DFT results

[harmonic transition-state theory on optB88-vdW//rev-vdW-DF2] reaction Ir(EtCp)(CO)2* → Ir(EtCp)(CO)* + CO* on Ir(111) precovered with 5.6 NH per nm², periodic surface cell of 1.61 square nanometres (remark: the same calculation in rev-vdW-DF2 missed its lab check on clean surfaces' barriers; the layer rearranges into a higher form than its reference, and a lower one may exist; an adsorbate's ring lies on the surface, and has nearly left its metal; the layer has a lower arrangement that the search missed; the barrier may be too high, as the path starts above the reactants' lowest state; the search may have missed a lower arrangement of the layer; may be too fast, as any rise to the separated fragments isn't counted): log10 of the forward rate constant in s⁻¹ at 200 °C = 2.4, log10 of the forward rate constant in s⁻¹ at 300 °C = 4.4, log10 of the forward rate constant in s⁻¹ at 400 °C = 5.7